Within WC, Ca3SbBr2Cl (space group P4/mmm, #123) is found to have an electron effective mass of 0.37 m_e. AgBiO2 (space group P21/m, #11) was studied in DFT (r2SCAN), where its cell volume per atom equals 17.9 Å³ per atom. Within PBEsol+SOC, ordered Ba0.5Sr0.5AgP (space group P-3m1, #164) ((0001) in-plane biaxial strain of -2.4%) is found to have a frequency of the lowest Γ-point optical mode (negative values denote imaginary frequencies) of 78.46 cm-1. Sr2CuO3 (space group Immm, #71) was studied in PET-OMAD-S (machine-learned potential), where its frequency of the lowest Γ-point optical mode (negative values denote imaginary frequencies) equals 117.4 cm-1. FeB-type MnB (space group Pnma) (+1% biaxial strain in the (100) plane) was studied in PET-OMat-S (machine-learned potential) (remark: without LO-TO splitting), where its highest optical phonon frequency at Γ equals 737 cm-1. Within DFT (r2SCAN), Mo3TiC2Sn2 (space group P3m1, #156) (at the lattice parameters of Nb3TiC2Sn2) is found to have a bulk resistivity at room temperature of 51.1 μΩ-cm. Within SevenNet-l3i5 (machine-learned potential), Ni3PdAg (space group C2/c, #15) is found to have a polycrystalline shear wave velocity of 2.282 km s⁻¹ and a ΘD (elastic) of 322.5 K. Hf2NbIn (space group P4/mmm, #123) was studied in DFT (PBEsol), where its VRH Poisson's ratio equals 0.320, its longitudinal wave velocity of the polycrystalline aggregate equals 3.976 km s⁻¹, its polycrystalline shear wave velocity equals 2.044 km s⁻¹ and its ΘD (elastic) equals 250.1 K. Within MS1, Rb2NaRhF6 (space group Fm-3m) is found to have a computed minimum direct band gap of 2.913 eV. Within BLYP+D3, alpha-O (space group C2/m) (at 4.5 GPa) is found to have a magnetic moment per atom of 1.00 Bohr magnetons per atom. Zn3Se2Te (space group Imm2, #44) ((001) in-plane biaxial strain of +3%) was studied in DFT (r2SCAN) (remark: without LO-TO splitting), where its highest optical phonon frequency at Γ equals 206 cm-1. HfIrCu (space group Cmcm, #63) ((010) in-plane biaxial strain of -0.8%) was studied in PET-OMat-S (machine-learned potential), where its strain energy Es equals 1.642 meV atom⁻¹ and its avg. in-plane stress (+ = tension) equals -2.083 GPa. NaLiH4O2BrI (space group Pm, #6) (pressurized to 2 GPa) was studied in r2SCAN+D3(BJ) (remark: without LO-TO splitting), where its highest optical phonon frequency at Γ equals 3537 cm-1. Within hybrid DFT (HSE06), ordered Hf0.5Zr0.25Ti0.25O2 (space group Imm2, #44) is found to have a lattice parameter a of 6.733 Å, a lattice constant b of 6.752 Å, a unit cell dimension c of 6.309 Å, a density of 7.226 g/cm³ and a mean NN distance of 2.008 Å. Within DFT (PBEsol), Cu3AsTe4 (space group I-42m, #121) (uniaxial [100] strain of -2%) (remark: metallic, and in good metals electrons carry most of the heat; the lattice part leaves out scattering by electrons, so may be too high) is found to have a frequency of the lowest Γ-point optical mode (negative values denote imaginary frequencies) of 52.91 cm-1, an average lattice thermal conductivity at 300 K of 5.792 W m-1 K-1, a κph(300 K) perpendicular to the c axis of 6.162 W m-1 K-1, a c-axis phonon thermal conductivity κph at T = 300 K of 5.050 W m-1 K-1 and an average κL at 300 K (isotopically pure) of 5.894 W m-1 K-1. Measurements on unstrained Cu3AsTe4 (phase not stated) find a thermal conductivity of 5.9 W/(m K) (300 K). KBaTi2O6 (space group Pmm2) was studied in OFR2, where its cell volume per atom equals 12.4 Å³ per atom. Within PBEsol+SOC, Fe7Ga (space group I4/mmm, #139) ((110) in-plane biaxial strain of -1.5%) is found to have a DOS near EF (about ±0.2 eV) of 0.770 states/eV per atom, a highest spin magnetic moment among all atomic sites of 2.393 μB and a largest single-atom μ_orb (magnitude) of 0.057 μB. YLuAl6 (space group P-6m2) was studied in DFT (PBEsol), where its formation enthalpy equals -0.43 eV atom⁻¹. RbIrTe2 (space group P-3m1, #164) was studied in DFT (r2SCAN), where its formation enthalpy equals -0.65 eV atom⁻¹. ScTaO4 (space group I-4m2) (-1.5% uniaxial strain along [001]) was studied in DFT (r2SCAN), where its computed minimum direct band gap equals 3.502 eV. MgHg4STe4 (space group Imm2) was studied in MACE-MPA-0 (machine-learned potential), where its cell volume per atom equals 34.3 Å³ per atom. Within PET-MAD-S 1.6 (machine-learned potential), Rh2Sn3Pb (space group Fmm2, #42) (pressurized to 6 GPa) is found to have a cell volume per atom of 19.3 Å³ per atom. Within HSE12s, Ti2V3Cr (space group R-3m, #166) is found to have a cell volume per atom of 14.2 Å³ per atom. VCrIr3Mn3 (space group P-6m2, #187) was studied in MACE-MPA-0 (machine-learned potential), where its formation enthalpy equals -0.24 eV atom⁻¹. MgAg2SiS4 (space group I-42m, #121) (pressurized to 4 GPa) was studied in DFT-LDA, where its frequency of the lowest Γ-point optical mode (negative values denote imaginary frequencies) equals 38.03 cm-1, its relative permittivity εr (electronic contribution, averaged over directions) equals 6.393, its isotropically averaged refractive index n(λ → ∞) equals 2.529 and its signed birefringence (nε − nω) equals 0.143. Within hybrid DFT (HSE06), Nb3W2Mo (space group P2/m, #10) (uniaxial [001] strain of +2.25%) is found to have a DOS near EF (about ±0.2 eV) of 0.583 states/eV per atom, a strain energy Es of 5.032 meV atom⁻¹ and a uniaxial normal stress (compression negative) of 4.085 GPa. Within DFT (PBEsol), ZrTiN2O (space group C2/m, #12) (remark: doubtful) is found to have an electron effective mass of 0.91 m_e. Within rSCAN, ZrAuGa (space group P63/mmc) is found to have a DOS near EF (about ±0.2 eV) of 0.734 states/eV per atom and a total energy with respect to the F-43m structure of 6.85 meV atom⁻¹. RuPt3 (space group Cmmm, #65) was studied in DFT (PBEsol), where its bulk resistivity at room temperature equals 15.5 μΩ-cm. CuAlF5 (space group Immm, #71) was studied in DFT-LDA, where its DOS near EF (about ±0.2 eV) equals 0.784 states/eV per atom and its highest spin magnetic moment among all atomic sites equals 0.070 μB. Zr2SnS2Se4 (space group P3m1) was studied in DFT-LDA (remark: doubtful: the gap is so narrow that the bands may be inverted), where its electron effective mass equals 0.44 m_e. Within PET-OMat-S (machine-learned potential), MnFe2Si (space group Fm-3m) (-0.8% biaxial strain in the (110) plane) (remark: without LO-TO splitting) is found to have a highest optical phonon frequency at Γ of 358 cm-1.